{"compound": "Si6CGe5", "space_group": "P3m1", "system": "ε_biax = +1.5% in the (0001) plane", "method": "PBEsol", "D(E) averaged from about 0.4 eV below to about 0.4 eV above EF [states/eV per atom]": 0.088, "average of the two in-plane principal stresses (tension taken as positive) [GPa]": 2.782}
{"compound": "FeNi2", "space_group": "Fmmm", "method": "PBE", "D(E) averaged from about 0.4 eV below to about 0.4 eV above EF [states/eV per atom]": 1.002, "electron spin polarization in an energy window around EF [%]": -51.55, "largest on-site spin moment [μ_B]": 2.655}